Computed values

r2SCAN+rVV10 predicts that cesium cerium mercury chloride (Cs2CeHgCl6) (No. 59) has a closest Ce–Cl contact distance of 2.61 angstrom, a closest Hg–Cl contact distance of 3.26 angstrom and a closest Cs–Cl contact distance of 3.50 angstrom.
r2SCAN predicts that CoNi2AuN (P4/mmm) has a shear modulus of 76.5 GPa, an E-modulus of 205 GPa, a Poisson's ratio ν of 0.34, a mass density of 11.5 g cm⁻³, a bulk modulus of 215 GPa and an elastic anisotropy (universal index) of 0.41.